beta-gallia [C2/m], C_O–Li_Ga center, charge +1, spin 1/2, on the Ga site with 6 O at a mean 2.00 Å and the O site with 4 Ga at a mean 2.01 Å, about Cs symmetry, nucleus: Ga with 3 O at 1.83 to 1.84 Å and 1 C at 2.01 Å, 2.01 Å from the atom with the most spin; HSE06 (remark: this charge is never the stable one; the isotropic part lacks core polarization); smallest-magnitude principal value of the ⁶⁹Ga hyperfine tensor: 375 MHz; middle principal value of A(⁶⁹Ga) by magnitude: 378 MHz; principal value of A(⁶⁹Ga) with the greatest magnitude: 432 MHz
amorphous Ga-Zn oxide (Ga:Zn = 1:2), O atom (bonded to 1 Ga and 3 Zn; 3.38 Å from the defect) at an O vacancy (charge +2; the missing O was bonded to 4 Zn; nearest metals Zn at 1.9 Å, Zn at 2.1 Å, Zn at 2.4 Å, Zn at 3.0 Å and Zn at 3.3 Å); r²SCAN (remark: not checked against measurements; a learned potential made the glass; without the cell's charged background, about 0.2 eV higher per unit of positive charge; with the core hole its sign may differ); initial-state chemical shift of the O 1s binding energy from its mean in the defect-free film: 0.38 eV; O 1s binding energy shift without final-state effects, relative to the same atom in the absence of the defect: -0.04 eV
amorphous In-Ga mixed oxide with a molar In-to-Ga ratio of 1:2, O atom (neighbours Ga at 1.80 Å (which has 4 O), Ga at 1.87 Å (5 O), In at 2.19 Å (6 O); 2.49 Å from the defect) at an O vacancy (charge +2; the missing O was bonded to 2 In and 2 Ga; nearest metals In at 2.1 Å, Ga at 2.4 Å, Ga at 2.5 Å, In at 2.5 Å and Ga at 3.6 Å), 1 eV broadening, energy scale calibrated to ZnO's measured peak; LAK with a full core hole on r²SCAN geometries (remark: such values missed their lab check; a learned potential made the glass); X-ray absorption onset E_onset at the O K edge (0.25 Mb criterion): 532.05 eV; O K-edge XAS centroid (528–548 eV): 538.75 eV; position of the 1st of 3 absorption peaks at the O K edge: 533.3 eV; E_peak (O K-edge XAS, 2nd of 3 peaks): 535.0 eV; position of the 3rd of 3 oxygen K-edge X-ray absorption peaks: 539.9 eV
4H-carborundum [P6_3mc], Ca_Si, 4H polytype, charge -2, on the Si site with 4 C at 1.88 to 1.89 Å; r²SCAN (remark: such values missed their lab check); initial-state C 1s BE shift vs. the perfect crystal (avg. of 3 atoms, 2.2 Å from defect center): -2.21 eV; initial-state C 1s core-level binding energy shift relative to the pristine crystal for an atom 2.3 Å from the defect center: -2.05 eV; initial-state C 1s core-level binding energy shift relative to the pristine crystal for an atom 3.0 Å from the defect center: -0.57 eV
bare Pd(111), O atom (bonded to C, and to Pd of the surface) of intact adsorbed Mo(CO)6, coverage 0.95 per nm²; r²SCAN ΔSCF on r²SCAN+rVV10 geometries (remark: its lab check passed, but had no case like this; at best metastable, as a reacted form is lower); O 1s core-level binding energy (CLBE, Fermi-level reference, aligned to one measured peak): 530.75 eV
zinc-blende GaAs [F-43m], Os on Ga's site, charge 0, spin 1/2, about C3v symmetry, nucleus: As with 1 Os at 2.38 Å and 3 Ga at 2.46 to 2.49 Å, 2.38 Å from the atom with the most spin, mean of 3 alike; r²SCAN on HSE06 geometries (remark: sensitive to the k-mesh; rough, as it's sensitive to the k-mesh; the isotropic part lacks core polarization; in a test radical the isotropic part was over 25% off the all-electron value); isotropic hyperfine coupling to arsenic-75: -13.5 MHz; ⁷⁵As anisotropic hyperfine constant b (A∥ = a + 2b): -3.16 MHz
a-InGaZnO (In:Ga:Zn = 1:1:2), interstitial H (charge -1; with two electrons trapped on metals); r²SCAN (remark: not checked against measurements; a learned potential made the glass; with the core hole its sign may differ; most sites may ionize in a larger cell; some sites aren't minima in HSE06; most sites include a lasting rearrangement of the glass; most sites are probably less stable than at charge +1); spread (1σ) of the initial-state O 1s BE shift among 33 sites, each the average over O within 4 Å of the defect not in hydroxyls, relative to the same atoms in the defect-free structure: 0.12 eV
InMe3 adsorbed on α-quartz SiO2(10-10) with 7.6 vicinal silanols per nm², coverage 0.76 per nm², intact; rev-vdW-DF2//r²SCAN+rVV10 (remark: the same calculation in r2SCAN+rVV10 missed its lab check); binding energy to the surface (negative if bound): -0.60 eV
baddeleyite-type hafnium dioxide, Nb_Hf–Si_Hf center, charge -2, spin 1/2, about C1 symmetry, nucleus: Hf with 7 O at 2.04 to 2.23 Å, 5.21 Å from the atom with the most spin; r²SCAN on HSE06 geometries (remark: may be spin-contaminated); spin density integrated over the atom's Voronoi cell: -0.010 electrons
reaction AlH(N(CH3)2)* → Al(N(CH3)2)* + H* on Al/Cu-terminated θ-CuAl2(101); RPBE//rev-vdW-DF2 (remark: this method puts whole depositions too far uphill); ΔE of reaction with adsorbates at infinite separation: -0.11 eV
atomistic model 2 of the all-amorphous SiO2-on-InGaZnO4 stack, O vacancy with added N (charge -1; 1.7 Å into the amorphous SiO2 from the interface; nearest its centre are N at 0.0 Å, Si at 1.7 Å and Si at 1.7 Å) in a stack; PBEsol on HSE06 geometries (remark: atoms' shifts narrowly missed their lab check; one small model of the interface); defect-induced Si 2p XPS binding energy shift in the initial-state approximation for the one atom of the lower-valued of 2 types located 1.7 Å from the center of the defect: -0.84 eV; defect-induced Si 2p core-level binding energy shift (initial-state approximation, single atom at 1.7 Å from the defect centre, higher-valued of 2 groups there): -0.13 eV; defect-induced In 3d core-level binding-energy shift without final-state effects, for an individual atom 2.1 Å from the defect centre: -0.26 eV; defect-induced O 1s core-level binding-energy shift without final-state effects, for an individual atom 2.5 Å from the defect centre: -0.75 eV; defect-induced O 1s core-level binding energy shift (initial-state approximation, single atom at 2.7 Å from the defect centre, 3rd highest in value of 3 groups there): -0.56 eV; initial-state O 1s core-electron binding energy shift (ΔCEBE) induced by the defect on one atom lying 2.7 Å from its centre, the 2nd of 3 classes at that radius from highest to lowest value: -0.18 eV
Pt(MeCp)Me3 adsorbed on Ru(0001), with a quarter layer of O in hcp hollows (2×2), coverage 0.99 per nm², intact; rev-vdW-DF2 (remark: partly dissociated, with a bond stretched by over 18%); shortest adsorbate–surface Pt–Ru distance: 2.59 Å
β-trisilicon tetranitride [P6_3/m], Al_Si–O_N center, on the N site with 3 Si neighbours at a mean 1.73 Å, net spin 1 μB at charge -1 and 0 μB at charge -2; HSE06 (remark: one charge is never the lowest (negative U); the pair isn't bound at some charges; such energies were too low in their lab check); vertical luminescence energy for conduction-band electron capture, initial defect charge -1: 0.28 eV; vertical photoionization energy for electron emission from charge state -2: 2.90 eV; vertical PL energy, valence band hole captured by the defect at q = -2: 2.87 eV; vertical absorption energy for exciting a valence band electron to the defect at charge -1: 5.48 eV
Al2O3/As-terminated In0.5Ga0.5As(001), regular As-As bond with added 2 H (charge +2; 1.1 Å into the In0.5Ga0.5As from the interface; nearest its centre are H at 1.2 Å, As at 1.9 Å and H at 1.9 Å) in a stack; PBEsol on HSE06 geometries (remark: atoms' shifts narrowly missed their lab check; one small model of the interface; the alloy is an ordered stand-in; atoms move off their sites); defect-induced In 3d core-level binding-energy shift without final-state effects, for an individual atom 4.3 Å from the defect centre: 0.37 eV; defect-induced As 3d core-level binding-energy shift without final-state effects, for an individual atom 4.3 Å from the defect centre: 1.29 eV; defect-induced O 1s core-level binding-energy shift without final-state effects, for an individual atom 4.4 Å from the defect centre: 0.52 eV; defect-induced O 1s core-level binding-energy shift without final-state effects, for an individual atom 4.5 Å from the defect centre: 0.32 eV; defect-induced As 3d core-level binding-energy shift without final-state effects, for an individual atom 4.8 Å from the defect centre: 0.36 eV; defect-induced O 1s core-level binding-energy shift without final-state effects, for an individual atom 5.0 Å from the defect centre: 0.36 eV
atomic H adsorbed on Mo(110) precovered with 3.6 PF3 per nm², 1.12 nm² cell; rev-vdW-DF2 (remark: this method missed its lab check on clean surfaces); reaction energy of formation from gaseous H2: -0.70 eV; change in adsorbate binding energy from the clean surface (positive = weakened, negative = strengthened): 0.00 eV
CF4 adsorbed on bare Pt(111), coverage 0.94 per nm², intact; r²SCAN+rVV10; deformation energy of the surface: 0.00 eV; ΔE_def of the adsorbate: 0.00 eV; adsorbate-surface interaction energy relative to the deformed fragments: -0.27 eV; dispersion component of the adsorption energy from the nonlocal correlation functional: -0.20 eV; adsorption ΔZPE: 0.01 eV; harmonic wavenumber of the highest-frequency adsorbate mode: 1242 cm^-1
(001)-oriented polar orthorhombic ZrO2 (space group Pca2_1) between short-circuited nitrogen-terminated ZrN(111) electrodes, 8 cation planes thick, rock-salt ZrN strained to fit the film, single domain, polarization counted from cubic fluorite; PBEsol on r²SCAN+rVV10 geometries (remark: not checked against measurements; the electrode is strained by up to 6.2%; an electrode reconstructed; an interface reacted); E_z in the film (+z along the out-of-plane polarization): -3.2 MV/cm
Al3Ru2 [I4/mmm], bismuth diffusion by exchange with a vacancy, starting from Bi on Ru's site and a vacancy of Ru, whose lowest pair has Bi moved to Al's site; r²SCAN; net atomic charge of Bi from Bader analysis, lowest-energy state: -0.60 e; magnetic moment of Bi in the lowest-energy state: 0 μ_B; relaxation volume Ω_rel of the lowest-energy state: 13.2 Å³; minimum Bi-Ru distance in the ground state: 2.59 Å; minimum Bi-Al distance in the ground state: 2.72 Å
bulk diffusion of Cl in Ir; RPBE (remark: the same calculation in r2SCAN missed its lab check); Q = E_f + E_m (E_f = 0 if no defect must form): 2.98 eV
Y3Al5O12 garnet, P_Y; DD-RSH-CAM; lowest stable charge state: -2 e
gaseous Co(CO)3(NO), name: tricarbonyl(nitrosyl)cobalt; binary-encounter-Bethe (BEB) theory on Hartree-Fock orbitals with an ωB97M-V threshold (remark: not checked against measurements; its ionization threshold is unsure; spin-contaminated); ionization rate constant K_iz for Maxwellian electrons at T_e = 2 eV: 3.4e-16 m³/s; ionization rate constant K_iz for Maxwellian electrons at T_e = 3 eV: 2.1e-15 m³/s; ionization rate constant K_iz for Maxwellian electrons at T_e = 5 eV: 1.2e-14 m³/s
WBr5 + HI + H2 thermal ALD of W on an W(110) substrate, reactants dosed in the order listed, doses: 10 Pa for 2 s then 100 Pa for 10 s then 100 Pa for 10 s, with 5 s purges; a mean-field microkinetic model on r²SCAN+rVV10//rev-vdW-DF2 (worse than guessing on published processes) (remark: this model missed its lab check; depends on steps whose barriers are unknown; the window has gaps; near this end, the outcome rests on a by-product's vapour pressure, which is very unsure); bottom of the ALD process temperature window, scan of 50–400 °C: 100 °C
hydroxylated monoclinic-phase ZrO2 (-111), bridging OH site density 4.5 per nm², reaction O-H* + O-ZrBr3* → (O)2ZrBr2* + HBr (later ligand exchange; following O-H* + ZrBr4 → O-ZrBr3* + HBr; the grafted Zr is bonded to two O and one OH of the surface), 1.33 nm² cell; r²SCAN+rVV10 (remark: may be largely strain); interatomic distance of the newly created Zr-O bond in the reaction product: 1.98 Å
ordered Hf0.5Zr0.5O2 [Pc], Sr_Hf–Ti_Hf center, an ordered alloy, in its lowest form at each charge; DD-r²SCAN (remark: the pair may not be bound; not checked against measurements); relaxation volume ΔV_rel of the -4 charge state, Fermi energy at the valence band edge: 20.9 Å³; relaxation volume in charge state -4 with the Fermi level at the conduction band minimum: 12.2 Å³
aqueous SiF3-BH3⁻, before any attack on the bond shown by the dash; ωB97M-V/SMD//B3LYP-D4 (remark: continuum solvation is poor at so high a charge); bond order (Wiberg) of the Si–B linkage to the departing fragment: 1; IAO-derived charge of the silicon center: 1.78 e; intrinsic atomic orbital (IAO) charge of the departing boron: -0.82 e; E_HOMO: -9.760 eV; LUMO level (possibly a diffuse orbital): 0.882 eV
A-lanthanum(III) oxide, Ge_La–O_i center, charge 0, spin 1/2, about C1 symmetry, nucleus: La with 7 O at 2.36 to 2.72 Å, 2.49 Å from the atom with the most spin; r²SCAN on HSE06 geometries (remark: this charge is never the stable one; the isotropic part lacks core polarization); ¹³⁹La isotropic hyperfine coupling constant: 82.1 MHz; axial component T of the ¹³⁹La A-tensor (A∥ = a_iso + 2T): 29.2 MHz
rhodium monosilicide (RhSi) [Pnma], free-standing 0.93 nm thick (010) film, 6 atomic layers, 300 K, current along [100]; PBEsol + non-self-consistent spin-orbit coupling on rescaled r²SCAN geometries (remark: not checked against measurements); width-normalized ballistic conductance: 2.74 G₀/nm; ballistic conductance per unit cross-sectional area: 0.230 ×10¹⁵ S/m²; ballistic conductance per unit area relative to bulk: 1.95; CRTA conductivity divided by the bulk value at identical τ: 3.13
C2H6* on Al/Ru-terminated RuAl(110); r²SCAN+rVV10//rev-vdW-DF2 (remark: the same calculation in rev-vdW-DF2 missed its lab check on binding energies; the slab's lower magnetic state isn't used); adsorption free energy in the harmonic approximation at 200 °C and 10 Pa: 0.56 eV; adsorption free energy in the harmonic approximation at 300 °C and 10 Pa: 0.77 eV; adsorption free energy in the harmonic approximation at 400 °C and 10 Pa: 0.97 eV
amorphous Al2O3 on amorphous InGaZn4O7, O atom (bonded to 1 N at 1.54 Å and 2 Al at 1.77 to 1.84 Å; bonded to the added N; 5.1 Å into the amorphous Al2O3 from the interface) at an O vacancy with added N (charge +1; 5.3 Å into the amorphous Al2O3 from the interface) in a stack; HSE06 ΔSCF (remark: atoms' shifts narrowly missed their lab check; one small model of the interface); O 1s BE shift vs. the same atom without the defect: 2.32 eV
tungsten monocarbide (WC) [P-6m2], Cl trapped at a vacancy of C, Cl next to 6 W and 8 C, including the vacancy's formation, Cl taken from Cl2 gas, removed C referred to the pure element; PBEsol on rescaled r²SCAN geometries (remark: not checked against measurements); dissolution energy neglecting zero-point vibrations: 3.02 eV; heat of solution with the ZPE correction calculated in r2SCAN: 3.08 eV
CoSi2(111)/3C-SiC(111) coincidence interface (Si/Si termination) containing interstitial B, one solute atom per 1.10 nm², matched at 9:13 surface cells, rotated by 13.9°, SiC strained by 1.5% and 1.5%; r²SCAN (remark: not checked against measurements; an idealized interface, with no sites tried inside the SiC; it's nearly two separate defects in one place; on the faces it's nearly two separate defects; includes a transfer of charge that parted faces wouldn't have); free-surface segregation energy from its most stable form, which pushes one Co off its site into an interstice, in bulk CoSi2 (negative if bound) (solute on the SiC fracture surface): -1.40 eV
amorphous Ga-Zn mixed oxide with a molar Ga-to-Zn ratio of 2:1, Zn atom (bonded to 4 O; 3.86 Å from the defect) at interstitial H (charge -1; as H on metal; nearest metals Zn at 1.7 Å, Zn at 1.7 Å, Ga at 2.5 Å, Ga at 3.1 Å and Ga at 3.3 Å); LAK on r²SCAN geometries (remark: such values missed their lab check; a learned potential made the glass; usually not the lowest form at this charge; includes a lasting rearrangement of the glass; the sign means little, as η is near 1); C_Q (e²qQ/h) of ⁶⁷Zn: -10.5 MHz